{"formula": "Ir(111) (clean surface)", "case": "surface Ir atom (bonded to H and 9 Ir; level with the adsorbate-free surface's top heavy atom; one of 2 alike) beside reacted SiH2(NEt2)2 (split into C8H20N2Si (on Ir) and 2 × H (on Ir)), coverage 0.63 × 10¹⁴ cm⁻²", "xc": "r2SCAN ΔSCF on r2SCAN+rVV10 geometries", "remark": "its lab check passed, but had no case like this; other products may be lower", "core-level Ir 4f7/2 binding energy (from the Fermi level, calibrated to one measured line) [eV]": 60.32, "core-level Ir 4f7/2 binding-energy shift (relative to the substrate's own line) [eV]": -0.49, "initial-state part of the Ir 4f7/2 shift (relative to the substrate's own line) [eV]": -0.50, "final-state (screening) part of the Ir 4f7/2 shift (relative to the substrate's own line) [eV]": 0.01}